Simulation summary

| compound | space group | system | theory | remark | result |
|---|---|---|---|---|---|
| TiPtNiCd | I-4m2 | - | PBEsol | - | D(E) averaged from about 0.4 eV below to about 0.4 eV above E_F 0.762 states/eV per atom |
| MgLaGa4 | F-43m | - | HSE06 | - | D(E) averaged from about 0.4 eV below to about 0.4 eV above E_F 0.607 states/eV per atom |
| LaTiGe | P4/nmm | - | PBEsol | - | D(E) averaged from about 0.4 eV below to about 0.4 eV above E_F 1.235 states/eV per atom; spin polarization ratio near the Fermi energy -1.37 %; largest local magnetic moment (spin contribution) 0.113 μB |
| CrMoP2 | P-6m2 | 4 + 4 superlattice | HSE06 | - | D(E) averaged from about 0.4 eV below to about 0.4 eV above E_F 0.307 states/eV per atom |
| SiTe2 | Pa-3 | - | MS2 | - | D(E) averaged from about 0.4 eV below to about 0.4 eV above E_F 0.567 states/eV per atom |
| Hf4Co2NiPd | Pmm2 | 1 + 1 superlattice | LDA | - | D(E) averaged from about 0.4 eV below to about 0.4 eV above E_F 0.737 states/eV per atom |
| ordered CoZnSn0.5Ge0.5 | Amm2 | 1 + 1 superlattice | SCAN | - | D(E) averaged from about 0.4 eV below to about 0.4 eV above E_F 0.566 states/eV per atom |
| Ag2SnAs2 | P-3m1 | - | r2SCAN | - | D(E) averaged from about 0.4 eV below to about 0.4 eV above E_F 0.391 states/eV per atom |
| Co2LiGe | Fm-3m | - | WC | doubtful: the average over energy may be far from the value at the Fermi level itself, and can even change the other way | D(E) averaged from about 0.4 eV below to about 0.4 eV above E_F 0.879 states/eV per atom |
| PdPtNi6 | P-6m2 | 1 + 1 superlattice | PBEsol | - | D(E) averaged from about 0.4 eV below to about 0.4 eV above E_F 1.630 states/eV per atom; spin polarization ratio near the Fermi energy -62.01 %; largest local magnetic moment (spin contribution) 0.699 μB |
| Ba4PbP | P4/mmm | - | WC | - | D(E) averaged from about 0.4 eV below to about 0.4 eV above E_F 0.616 states/eV per atom |
| HgGeSb2 | I-42d | - | BLYP | - | D(E) averaged from about 0.4 eV below to about 0.4 eV above E_F 0.115 states/eV per atom |
| TaTiCo6 | I4mm | 1 + 1 superlattice | PBEsol | - | D(E) averaged from about 0.4 eV below to about 0.4 eV above E_F 1.258 states/eV per atom; spin polarization ratio near the Fermi energy -28.97 %; largest local magnetic moment (spin contribution) 1.022 μB |
| HfZrInN | P2/c | 2 + 2 superlattice | vdW-DF2 | - | D(E) averaged from about 0.4 eV below to about 0.4 eV above E_F 0.403 states/eV per atom |
| Zr2PdPtCu2In2 | P-4m2 | 1 + 1 superlattice | PBEsol | - | D(E) averaged from about 0.4 eV below to about 0.4 eV above E_F 0.427 states/eV per atom |
| La2PdPtGe4 | Amm2 | 1 + 1 superlattice | r2SCAN | - | D(E) averaged from about 0.4 eV below to about 0.4 eV above E_F 0.368 states/eV per atom |